Computed values

[r2SCAN meta-GGA] S substituting for Si at the coincidence interface of tetragonal MoSi2(110) with Si-terminated 3C-SiC(111), substituting for Si 0.7 Å from the interface plane, one solute atom per 0.71 nm², matched at 4:9 surface cells, rotated by 0.1°, SiC strained by -2% and -2.3% (remark: not checked against measurements; an idealized interface, with no sites tried inside the SiC; the solute relaxes over 1 Å off that site): energy of the segregated solute minus that of the solute on a substitutional site in bulk MoSi2 = -1.34 eV
[r2SCAN meta-GGA] Al substituting for Si at the coincidence interface of tetragonal MoSi2(110) with Ti-terminated TiN(111), one solute atom per 0.71 nm², with TiN strained 0.9% and 0.6% to fit a 4:9 surface-cell match at 0.1° rotation (remark: not checked against measurements; an idealized interface, with no sites tried inside the TiN): min E_seg vs. substitutional solute in bulk MoSi2 (E_seg < 0: segregation favored) = 0.03 eV